Computed values

a-Ba$_{0.7}$Sc$_{0.3}$O$_{1.15}$ deposited on GaN was studied in dielectric-dependent PBE0 (remark: a learned potential made the glass), where its computed forbidden gap width of the dielectric equals 4.460 eV.

amorphous Nb0.8Ti0.2O2.4 on 4H-SiC was studied in dielectric-dependent PBE0 (remark: a learned potential made the glass), where its computed forbidden gap width of the dielectric equals 5.294 eV.

Within dielectric-dependent PBE0, amorphous Zr0.6Hf0.4O2 on GaAs (remark: a learned potential made the glass; this method failed its lab check) is found to have a computed forbidden gap width of the dielectric of 5.633 eV.

amorphous Ti0.8Zr0.2O2 on SiGe3 was studied in dielectric-dependent PBE0 (remark: a learned potential made the glass; this method failed its lab check), where its computed forbidden gap width of the dielectric equals 4.780 eV.

a-Ta$_{0.9}$Sc$_{0.1}$O$_{2.06}$N$_{0.23}$ deposited on GaN was studied in dielectric-dependent PBE0 (remark: a learned potential made the glass), where its computed forbidden gap width of the dielectric equals 4.953 eV.

Within dielectric-dependent PBE0, a-Dy$_{0.9}$Hf$_{0.1}$O$_{1.55}$ deposited on GaP (remark: a learned potential made the glass; this method failed its lab check; 4f levels left out) is found to have a computed forbidden gap width of the dielectric of 5.530 eV.

Within dielectric-dependent PBE0, a-Ga$_{0.8}$Ti$_{0.2}$O$_{1.6}$ deposited on GaN (remark: a learned potential made the glass) is found to have a computed forbidden gap width of the dielectric of 5.012 eV.

a-Mg$_{0.8}$Sn$_{0.2}$O$_{1.2}$ deposited on GaN was studied in dielectric-dependent PBE0 (remark: a learned potential made the glass), where its computed forbidden gap width of the dielectric equals 4.818 eV.

Within dielectric-dependent PBE0, a-Sr$_{0.8}$Al$_{0.2}$O$_{1.1}$ deposited on 4H-SiC (remark: a learned potential made the glass) is found to have a computed forbidden gap width of the dielectric of 4.972 eV.

amorphous Si0.9Al0.1O0.78N0.78 on 4H-SiC was studied in dielectric-dependent PBE0 (remark: a learned potential made the glass), where its computed forbidden gap width of the dielectric equals 6.268 eV.

Within dielectric-dependent PBE0, a-Ca$_{0.7}$Ti$_{0.3}$O$_{1.3}$ deposited on GaN (remark: a learned potential made the glass) is found to have a computed forbidden gap width of the dielectric of 5.762 eV.

Within dielectric-dependent PBE0, amorphous Ga0.9Y0.1O1.5 on 4H-SiC (remark: a learned potential made the glass) is found to have a computed forbidden gap width of the dielectric of 4.870 eV.